First-principles data

With r2SCAN+rVV10, we obtain for a bilayer of WSiGeN4 (N-Ge-N-W-N-Si-N from the bottom) on WSiGeN4 (N-Si-N-W-N-Ge-N from the bottom) with its upper layer shifted 1/6 of the cell's long diagonal from AbBcBbA AcCbCcA stacking (sites lettered from the bottom, anions in capitals, AbBcBbA BaAcAaB is at 1/3) (remark: not checked against measurements) a total energy minus that of the AbBcBbA BaAcAaB stacking of 58.31 meV per unit cell and an interlayer distance between facing atomic planes of 3.106 Å.